Calculations on the Hf_Ca defect in Ca2GdO3 (C2/m) (1/8 substitution) with PBEsol yield a DOS near EF (about ±0.4 eV) of 0.378 states/eV per atom, a spin polarization P close to the Fermi level of 0.08 %, a total spin magnetic moment of the cell of 0.222 μB and a largest atomic spin magnetic moment of 6.854 μB.
With AM05, we obtain for a (0001) film of Fe (about 8 Å thick, with In for the outermost Fe) a DOS near EF (about ±0.2 eV) of 0.947 states/eV per atom, a spin polarization P close to the Fermi level of 3.88 % and a largest atomic spin magnetic moment of 0.843 μB.
Calculations on a nanosheet of AsNbO4 (P-1) (1 ML) with LDA yield an orientationally averaged effective hole mass (harmonic average) of 1.701 mₑ.
With LDA, we obtain for the (0001) surface of MnPt2Sn4 (R-3m) (9.1 Å film) a workfunction of 4.1 eV.
Calculations on the Sb_Sn defect (site 1 of 2) in MoReSn2S8 (P1) (1/6 substitution) with rVV10 yield a substitution energy of 0.5 eV.
With HSE06, we obtain for the (100) facet of CaZn2GaAl (Imm2) (6.1 Å thin film) (remark: doubtful: it includes the strain energy of another functional's geometry) a surface energy σ of 1.1 J/m2.
Calculations on a neutral Cr interstitial in La2CrGa6 (Fm-3m) (36-atom cell) with N12 (remark: not the ground state; doubtful) yield a total spin magnetic moment of the cell of 4.462 μB.
With r2SCAN, we obtain for Cs2MgMnF6 (P4/mmm) an arithmetic mean of the Voigt and Reuss shear moduli of 38.42 GPa, a Hill-averaged Young's modulus of 97.92 GPa, a C11 of 128.4 GPa, a C12 of 37.92 GPa, a C13 of 51.52 GPa and a C33 of 112.2 GPa.
Calculations on the (010) facet of YSc5P6 (C2/m) (16.9 Å thin film) with r2SCAN yield a workfunction of 4.4 eV.
With r2SCAN+SOC, we obtain for the (110) facet of Sc3Pd2Zn (P4/mmm) (4.7 Å thin film) a workfunction of 3.5 eV.
Calculations on the Mg_Zn defect in FeZn2Al6 (P31m) (1/12 substitution) with PBEsol yield a DOS near EF (about ±0.4 eV) of 0.443 states/eV per atom.
Calculations on Hf3Zn2 (P4/mmm) with PET-OMat-S (machine-learned potential) yield a formation energy of -0.2 eV per atom.
With PBEsol, we obtain for FrRbK2Br3Cl (Pm) an arithmetic mean of the Voigt and Reuss shear moduli of 7.12 GPa, a Hill-averaged Young's modulus of 18.36 GPa, a maximum phonon frequency at Γ (simulation cell) of 130.0 1/cm, an energy relative to the composition-weighted average of FrRbK2Cl4 and FrRbK2Br4 in their P2/m forms of 1.560 meV per atom, a VRH Poisson's ratio of 0.289 and a longitudinal wave speed cL in a polycrystal of 2.596 km s⁻¹.
Calculations on the (11-20) surface of Co3AgCu2 (P3m1) (6.4 Å film) with r2SCAN yield a workfunction of 4.3 eV.
With HISS, we obtain for the C_i^{×} defect in ZrPd2P2 (P-3m1) (30-atom host supercell) a DOS near EF (about ±0.4 eV) of 0.416 states/eV per atom.
With CAM-B3LYP, we obtain for Ga4As3Bi (C2) (remark: doubtful) a calculated largest Eg near the Fermi energy of 1.722 eV and a calculated energy gap between occupied and unoccupied states of 1.722 eV.
With PBEsol+SOC, we obtain for Co7Ni2Cu (P3m1) a DOS near EF (about ±0.4 eV) of 0.978 states/eV per atom, a largest atomic spin magnetic moment of 1.645 μB and a maximum absolute site-resolved orbital moment m_orb of 0.075 μB.
With HSEsol, we obtain for the (110) facet of VPdAu (I4mm) (5.8 Å thin film) a DOS near EF (about ±0.2 eV) of 0.398 states/eV per atom.
With PBEsol, we obtain for the (010) surface of MgCd2STe2 (Cm) (4.4 Å film) a calculated Eg (direct) of 2.415 eV.
Calculations on the F_O defect (site 2 of 2) in a sheet of CoSb2O3Br2 (1/12 substitution) with HSE06 (remark: not the ground state) yield a calculated largest Eg near the Fermi energy of 2.571 eV, a calculated energy gap between occupied and unoccupied states of 0.691 eV, a total spin magnetic moment of the cell of 11 μB and a largest atomic spin magnetic moment of 2.625 μB.
Calculations on the (11-20) surface of Pt7Ni2 (P-31m) (4.7 Å film) with HSE06 yield a DOS near EF (about ±0.2 eV) of 0.451 states/eV per atom, a spin polarization P close to the Fermi level of 8.58 % and a largest atomic spin magnetic moment of 1.462 μB.
With r2SCAN, we obtain for the V_Cd^{×} defect (site 2 of 4) in Cd4Zn2S5Se (P3m1) (36-atom host supercell) an average outward breathing displacement of the defect's nearest neighbours of -0.142 angstrom and a displacement d_max of the most displaced host atom of 0.176 angstrom.
Calculations on the (010) facet of TaRh2 (Cmcm) (11.9 Å thin film) with vdW-DF2 (remark: doubtful: it includes the strain energy of another functional's geometry) yield a surface energy σ of 2.0 J/m2.
Calculations on the (110) facet of La2RhSn4 (Amm2) (8.1 Å thin film) with optB88-vdW yield a workfunction of 3.7 eV.
With r2SCAN, we obtain for the P_Te defect (site 6 of 6) in Cd3Hg2ZnTe6 (P1) (1/18 substitution) (remark: doubtful) a substitution energy of 1.4 eV.
With PBEsol, we obtain for the Ge_Sn defect (next to 4 Sn) in SiSn (I-4m2) (20% Ge doping) a DOS near EF (about ±0.4 eV) of 0.069 states/eV per atom.
Calculations on CoPt4Ni3 (C2/m) with HSEsol yield a DOS near EF (about ±0.4 eV) of 0.302 states/eV per atom, a spin polarization P close to the Fermi level of -7.94 % and a largest atomic spin magnetic moment of 2.220 μB.
With MACE-MPA-0 (machine-learned potential), we obtain for K2LiBP2 (C2/m) an arithmetic mean of the Voigt and Reuss shear moduli of 12.35 GPa, a Hill-averaged Young's modulus of 31.94 GPa, a maximum phonon frequency at Γ (simulation cell) of 1087 1/cm, a VRH Poisson's ratio of 0.293, a longitudinal wave speed cL in a polycrystal of 4.834 km s⁻¹ and a vt (polycrystal) of 2.616 km s⁻¹.
Calculations on the (11-20) facet of FeCo3Ni3 (R3m) (6.1 Å thin film) with PBEsol yield a DOS near EF (about ±0.2 eV) of 1.243 states/eV per atom, a spin polarization P close to the Fermi level of -72.80 % and a largest atomic spin magnetic moment of 2.942 μB.
With r2SCAN, we obtain for ScTa5Nb3 (Imm2) a density ρ of 12.21 g/cm³, a nearest-neighbor distance averaged over all atoms of 2.798 angstrom, an a-axis lattice constant of 3.326 angstrom, a b lattice parameter of 10.03 angstrom, a c lattice constant of 10.02 angstrom and an average distance between Nb and its 8 nearest neighbours of 2.872 angstrom.
Calculations on Ta6RhSb (P-4m2) with TASK yield a DOS near EF (about ±0.4 eV) of 0.637 states/eV per atom.
With r2SCAN, we obtain for Y substituting for Sr in antiperovskite Sr3SnO (Pm-3m) (1 in 21) an a-axis lattice constant of 5.127 angstrom, an avg. dopant–NN distance (2 neighbors) of 2.302 angstrom and a volumetric strain based on volume per atom of -1.121 %.